According to transition-state theory on r2SCAN+rVV10, bis(tert-butylimido)bis(dimethylamido)molybdenum adsorbed on bare Mo(110) surface (1.54 nm² cell, gas at 10 Pa) has a lg θ_eq for molecular adsorption at 250 °C, with no reactions considered of 0.0. According to transition-state theory on r2SCAN+rVV10, tetrakis(dimethylamido)hafnium adsorbed on amorphous Si2N2O (1.7 NH2/nm², 3.4 OH/nm², 3.4 NH/nm²) (1.18 nm² cell, gas at 10 Pa) (remark: not checked against measurements; crowded by its periodic images; one patch of a glass that a learned potential made; the adsorbed molecule has a nearly broken bond; the slab has a lower form) has a lg θ_eq for molecular adsorption at 250 °C, with no reactions considered of -6.8. According to transition-state theory on rev-vdW-DF2//r2SCAN+rVV10, (cyclopentadienyl)tris(dimethylamido)hafnium adsorbed on a full inhibitor layer of 1-octanethiol (bound by OctSH → C8H17S* + ½ H2; 6.1 per nm²), less one molecule per cell, on bare Cu(111) (1.48 nm² cell, gas at 10 Pa) (remark: not checked against measurements; with estimated vibrations) has a lg θ_eq for molecular adsorption at 250 °C, with no reactions considered of -11.2. At the transition-state theory on r2SCAN+rVV10 level, MoO2Cl2 adsorbed on a full inhibitor layer of bis(dimethylamino)dimethylsilane (bound by SiMe2(NMe2)2 + H* → SiC4H12N* + C2H7N; 2.0 per nm²) on amorphous TiO2 with 4.1 OH/nm² (1.46 nm² cell, gas at 10 Pa) (remark: not checked against measurements; one patch of a glass that a learned potential made; with estimated vibrations) shows a lg θ_eq for molecular adsorption at 400 °C, with no reactions considered of -4.1. At the transition-state theory on r2SCAN+rVV10 level, tetrakis(dimethylamido)hafnium adsorbed on a full inhibitor layer of 2,2,6,6-tetramethyl-3,5-heptanedione (enol) (bound by Hthd + NH2* → C11H19O2* + NH3; 1.7 per nm²), less one molecule per cell, on a-Si3N4 with an areal density of 4.3 per nm² for NH2 and 4.3 per nm² for NH (1.16 nm² cell, gas at 10 Pa) (remark: not checked against measurements; one patch of a glass that a learned potential made; the reference layer relaxed to a lower form; the slab has a lower form; with estimated vibrations) shows a lg θ_eq for molecular adsorption at 250 °C, with no reactions considered of -6.0. At the transition-state theory on HSE06-D3(BJ)//r2SCAN+rVV10 level, Mo(CO)6 adsorbed on a full inhibitor layer of butylphosphonic acid (bound by BuPO3H2 + OH* → PC4H10O3* + H2O; 5.4 per nm²) on amorphous Al2O3 with 7.2 OH/nm² (1.11 nm² cell, gas at 10 Pa) (remark: not checked against measurements; one patch of a glass that a learned potential made; the reference layer relaxed to a lower form; the slab has a lower form; with estimated vibrations) shows a lg θ_eq for molecular adsorption at 250 °C, with no reactions considered of -8.7. According to transition-state theory on ωB97M-V//r2SCAN+rVV10, bis(ethylcyclopentadienyl)ruthenium adsorbed on a full inhibitor layer of butyl(dimethylamino)dimethylsilane (bound by SiMe2(nBu)(NMe2) + H* → SiC6H15* + C2H7N; 2.1 per nm²), less one molecule per cell, on amorphous SiO2 with 4.1 OH/nm² (1.45 nm² cell, gas at 10 Pa) (remark: not checked against measurements; one patch of a glass that a learned potential made; the slab has a lower form; with estimated vibrations) has a lg θ_eq for molecular adsorption at 250 °C, with no reactions considered of -3.3. According to transition-state theory on r2SCAN+rVV10, dimethylbis(methylcyclopentadienyl)hafnium adsorbed on a full inhibitor layer of aniline (bound by aniline + OH* → C6H6N* + H2O; 4.2 per nm²) on amorphous HfO2 with 6.7 OH/nm² (1.19 nm² cell, gas at 10 Pa) (remark: not checked against measurements; crowded by its periodic images; one patch of a glass that a learned potential made; with estimated vibrations) has a lg θ_eq for molecular adsorption at 250 °C, with no reactions considered of -8.5. At the transition-state theory on rev-vdW-DF2//r2SCAN+rVV10 level, trichloro(cyclopentadienyl)hafnium adsorbed on bare Pt(111) surface (1.07 nm² cell, gas at 10 Pa) (remark: this method missed its lab check on desorption; its electronic state is in doubt) shows a lg θ_eq for molecular adsorption at 250 °C, with no reactions considered of -1.3. According to transition-state theory on rev-vdW-DF2//r2SCAN+rVV10, bis(ethylbenzene)molybdenum adsorbed on bare W(110) surface (1.13 nm² cell, gas at 10 Pa) (remark: this method missed its lab check on desorption; a lower, reacted state exists; a structure isn't fully relaxed; crowded by its periodic images; the adsorbed molecule has a nearly broken bond) has a lg θ_eq for molecular adsorption at 250 °C, with no reactions considered of 0.0. According to transition-state theory on HSE06-D3(BJ)//r2SCAN+rVV10, (dimethylamino)trimethylsilane adsorbed on Ge(100) (2×1) reconstructed surface with every dimer atom capped by one H (1.28 nm² cell, gas at 10 Pa) (remark: not checked against measurements) has a lg θ_eq for molecular adsorption at 250 °C, with no reactions considered of -7.8. According to transition-state theory on rev-vdW-DF2//r2SCAN+rVV10, tricarbonyl(trimethylenemethane)ruthenium adsorbed on a full inhibitor layer of bis(dimethylamino)dimethylsilane (bound by SiMe2(NMe2)2 + H* → SiC4H12N* + C2H7N; 3.1 per nm²), less one molecule per cell, on amorphous Ta2O5 with 4.7 OH/nm² (1.27 nm² cell, gas at 10 Pa) (remark: not checked against measurements; one patch of a glass that a learned potential made; the slab has a lower form; with estimated vibrations) has a lg θ_eq for molecular adsorption at 250 °C, with no reactions considered of -10.5. According to transition-state theory on r2SCAN+rVV10, pentakis(dimethylamido)tantalum adsorbed on a full inhibitor layer of aniline (bound by aniline → C6H6N* + ½ H2; 1.9 per nm²), less one molecule per cell, on bare Ru(0001) surface (1.57 nm² cell, gas at 10 Pa) (remark: not checked against measurements; with estimated vibrations) has a lg θ_eq for molecular adsorption at 250 °C, with no reactions considered of -3.3. At the transition-state theory on rev-vdW-DF2//r2SCAN+rVV10 level, MoO2Cl2 adsorbed on hydroxylated monoclinic ZrO2(-111), with 4.5 bridging OH per nm² (1.33 nm² cell, gas at 10 Pa) (remark: not checked against measurements; includes a rearrangement of the surface) shows a lg θ_eq for molecular adsorption at 250 °C, with no reactions considered of 0.0. At the transition-state theory on rev-vdW-DF2//r2SCAN+rVV10 level, MoCl5 adsorbed on a full inhibitor layer of (dimethylamino)trimethylsilane (bound by SiMe3(NMe2) + H* → SiC3H9* + C2H7N; 2.5 per nm²) on disordered RuO2 on Ru(0001) with an OH density of 3.8 nm⁻² (ruthenium native-oxide model) (1.57 nm² cell, gas at 10 Pa) (remark: not checked against measurements; its electronic state is in doubt; one patch of a glass that a learned potential made; with estimated vibrations) shows a lg θ_eq for molecular adsorption at 400 °C, with no reactions considered of -9.3. At the transition-state theory on r2SCAN+rVV10 level, tetrakis(dimethylamido)hafnium adsorbed on a full inhibitor layer of butanethiol (bound by BuSH → C4H9S* + ½ H2; 6.1 per nm²) on bare Co(0001) surface (1.47 nm² cell, gas at 10 Pa) (remark: not checked against measurements; with estimated vibrations) shows a lg θ_eq for molecular adsorption at 250 °C, with no reactions considered of -11.1.